| crystal | space group | system | method | remark | result |
|---|---|---|---|---|---|
| Hf<sub>2</sub>PtS<sub>4</sub>Se<sub>2</sub> | C2/m | - | PET-MAD-S 1.6+D3(BJ) (machine-learned potential) | - | B<sub>0</sub> 33 GPa |
| Sc<sub>4</sub>GaN<sub>5</sub> | Immm | - | PBEsol | - | orientationally averaged effective hole mass (harmonic average) 0.400 m_0; shear modulus (VRH average) 142.7 GPa; Hill Young's modulus E<sub>H</sub> 349.9 GPa; Hill-averaged Poisson ratio 0.226; longitudinal sound speed in the polycrystalline material 9.091 km s⁻¹ |
| LiLaS2 | R3m | - | vdW-DF-C09 | - | lowest zone-center optical phonon frequency (negative if imaginary) 114.4 1/cm |
| Sn₃CdTeSSe₂ | #38 | - | HSE06 | doubtful: it includes the strain energy of another functional's geometry | enthalpy of formation -0.37 eV/atom |
| β-NaS | P63/mmc | +1% biaxial strain in the (0001) plane | PBEsol | - | lowest zone-center optical phonon frequency (negative if imaginary) 66.22 1/cm; lattice thermal conductivity at 300 K, averaged over x, y and z 1.433 W m-1 K-1; lattice thermal conductivity perpendicular to the c axis at 300 K 1.659 W m-1 K-1; phonon thermal conductivity along the c-axis at 300 K 0.982 W m-1 K-1; average lattice thermal conductivity of the isotopically pure crystal at 300 K 1.435 W m-1 K-1 |
| InGa<sub>2</sub>AlSb<sub>4</sub> | P-42m | - | SevenNet-l3i5 (machine-learned potential) | - | shear modulus (VRH average) 16.65 GPa; Hill Young's modulus E<sub>H</sub> 43.05 GPa; single-crystal elastic constant C11 50.76 GPa; single-crystal elastic constant C12 25.86 GPa; single-crystal elastic constant C13 26.76 GPa; single-crystal elastic constant C33 51.58 GPa |
| Co2PdPt5 | I4/mmm | - | PBEsol | - | total magnetic moment per atom 0.72 Bohr magnetons per atom |
| La<sub>6</sub>As<sub>2</sub>SbP<sub>3</sub> | C2/m | - | MACE-MPA-0 (machine-learned potential) | - | θ<sub>D</sub> from elastic constants 290.2 K |
| In2Al3P5 | Imm2 | - | PET-MAD-S 1.6 (machine-learned potential) | - | lowest zone-center optical phonon frequency (negative if imaginary) 62.02 1/cm; lattice thermal conductivity at 300 K, averaged over x, y and z 23.85 W m-1 K-1; average lattice thermal conductivity of the isotopically pure crystal at 300 K 23.90 W m-1 K-1 |
| BaCdAg<sub>2</sub>Zn | F222 | - | PBEsol | doubtful: it relaxed to a cell whose proportions differ from the given one's by over 8% | lowest zone-center optical phonon frequency (negative if imaginary) 50.41 1/cm |
| L12 AgCu3 | Pm-3m | - | HSEsol | - | longitudinal sound speed in the polycrystalline material 4.517 km s⁻¹; transverse acoustic velocity v<sub>T</sub> in polycrystalline form 2.211 km s⁻¹; θ<sub>D</sub> from elastic constants 315.1 K |
| Ca<sub>2</sub>SSe | P4/mmm | - | r²SCAN0 | - | theoretical bandgap 4.19 eV |
| Sn<sub>3</sub>GeO<sub>8</sub> | P-4m2 | -1% biaxial strain in the (110) plane | rigid-ion Morse (force field) | - | energy relative to the unstrained structure 2.044 meV atom⁻¹; average in-plane stress (σ<sub>xx</sub> + σ<sub>yy</sub>)/2 (tensile > 0) -2.632 GPa |
| VRh | Cmmm | +3% biaxial strain in the (100) plane | TM | - | near-Fermi-level density of states (DOS, window half-width ≈ 0.2 eV) 0.696 states/eV per atom; average electron speed at the Fermi level 2.592 10⁵ m/s; energy relative to the unstrained structure 23.83 meV atom⁻¹; average in-plane stress (σ<sub>xx</sub> + σ<sub>yy</sub>)/2 (tensile > 0) 9.618 GPa |
| Ra<sub>3</sub>SrTe<sub>4</sub> | Cmmm | - | PBEsol | - | transverse acoustic velocity v<sub>T</sub> in polycrystalline form 1.665 km s⁻¹; θ<sub>D</sub> from elastic constants 157.2 K |
| TaRh2B4 | Immm | - | PBEsol+DMFT | - | largest persistent d-electron local moment in the paramagnet 0.022 μ_B; highest instantaneous on-site magnetic moment of the d electrons 1.258 μ_B; mass enhancement m*/m 1.053 |
| LuTaS<sub>4</sub> | C2/c | - | SevenNet-0 (machine-learned potential) | - | enthalpy of formation -1.29 eV/atom |
| Cd<sub>2</sub>ZnSTe<sub>2</sub> | Cm | - | r²SCAN0+SOC | - | theoretical min. direct gap 2.327 eV |
| SrAsPN<sub>4</sub> | Cc | - | PBEsol | - | transverse acoustic velocity v<sub>T</sub> in polycrystalline form 3.635 km s⁻¹; θ<sub>D</sub> from elastic constants 508.0 K |
| MnP<sub>2</sub> | P6/mmm | - | LDA | not the ground state; doubtful: it relaxed to a cell whose proportions differ from the given one's by over 8% | cell volume per atom 12.3 Å^3/atom |
| AgZnVSO<sub>3</sub> | P1 | - | PBEsol | doubtful | c-axis lattice parameter 5.600 Å |
| MgCdHg<sub>2</sub>Se<sub>4</sub> | I-42m | -0.8% uniaxial strain along [100] | PBE0 | without LO-TO splitting | ω<sub>max</sub>(Γ) 272 1/cm |
| YZn<sub>2</sub> | P-62m | - | PBEsol | - | cell volume per atom 18.9 Å^3/atom |
| ZrSi<sub>2</sub>C<sub>3</sub> | Imm2 | -3% uniaxial strain along [010] | PBEsol | - | lowest zone-center optical phonon frequency (negative if imaginary) 158.7 1/cm |